Simulation summary

Crystal & Case & Method & Remark & Result \\
\hline
clean Cu(111) & ordered monolayer of the sulfonic acid C18H38O3S (R-SO3H → RSO3* + ½ H2, R = octadecyl), coverage 5.21 molecules nm⁻², 2 per surface cell & optB88-vdW on rev-vdW-DF2 geometries & not checked against measurements & reaction energy per molecule (from the uncoated surface and the gas, negative if favourable) -3.15 eV \\
B solute at the Σ5(210)[001] STGB in bcc W & solute concentration at the boundary of 1 atom/0.90 nm² & RPBE & the same calculation in r2SCAN missed its lab check & segregation energy from an interstitial site in bulk W (negative if bound) (most stable site) -3.95 eV \\